Q: What does r2SCAN meta-GGA give for CdFeSi5 (space group No. 40)?
A: The density of states within about 0.4 eV of the Fermi level is 0.457 states/eV per atom.

Task: estimate the PBE0 result for Tl2SrBaI6 (space group No. 146) (+3% uniaxial strain along [0001]).
Answer: computed smallest direct gap 4.895 eV and median energy of the optical transitions 7.387 eV

Task: estimate the DFT (PBEsol) result for AgPd3Fe (space group No. 63).
Answer: longitudinal speed of sound in a polycrystal 4.872 km/s, transverse speed of sound in a polycrystal 2.361 km/s and elastic Debye temperature 324.1 K

Task: estimate the PBEsol+DMFT result for RuW (space group No. 221).
Answer: largest lasting moment of a d shell in the paramagnet 0.381 μB, largest instantaneous moment of a d shell 1.571 μB and mass enhancement of the quasiparticles 1.300

Q: What does PET-MAD-S 1.6 (machine-learned potential) give for SrPd2Si2 (space group P4/nmm)?
A: The lowest optical phonon at the zone centre (negative if imaginary) is 65.81 cm⁻¹.

Task: estimate the r2SCAN meta-GGA result for BiLaS (space group No. 129) (remark: doubtful).
Answer: density of states within about 0.4 eV of the Fermi level 0.158 states/eV per atom

Task: estimate the PET-MAD-S 1.6+D3(BJ) (machine-learned potential) result for C4H15B11Br6Si (space group No. 2).
Answer: formation energy -0.4 eV/atom

Q: What does evGW0@r2SCAN give for Ga2Se2Te (space group No. 109) (+1.5% biaxial strain in the (001) plane)?
A: The computed smallest direct gap is 3.206 eV.

Task: estimate the OFR2 result for Cs2CuTe2 (space group C2/m) (on the lattice of Cs2PdTe2).
Answer: density of states within about 0.2 eV of the Fermi level 0.445 states/eV per atom

Task: estimate the SCAN result for ZnCaAs (space group No. 12) (remark: doubtful: it includes the strain energy of another functional's geometry).
Answer: formation energy -0.8 eV/atom

Q: What does r2SCAN+rVV10 give for wurtzite MgTe (+5.4% shear strain between [1-100] and [11-20])?
A: The hole mass (harmonic mean over directions) is 0.562 m_e, the energy relative to the unstrained cell is 3.801 meV/atom and the shear stress is 0.675 GPa.

Task: estimate the PET-OMAD-S (machine-learned potential) result for ordered Mg3In0.5Al0.5 (space group No. 123).
Answer: volume 21 Å³/atom

Task: estimate the r2SCAN meta-GGA result for CuZnHgBSe4 (space group I-4) (-0.5% uniaxial strain along [100]).
Answer: mean electron effective mass 0.09 m_e

Q: What does PET-OMat-S (machine-learned potential) give for Sn2Mn2Ba (space group No. 139)?
A: The volume is 27 Å³/atom.

Task: estimate the DFT (PBEsol) result for Nb2SrO6 (space group No. 51).
Answer: hole mass (harmonic mean over directions) 2.197 m_e and median energy of the optical transitions 5.767 eV

Q: What does DFT (PBEsol) give for GaPd2Fe (space group No. 123)?
A: The net magnetic moment is 0.8 μB/atom.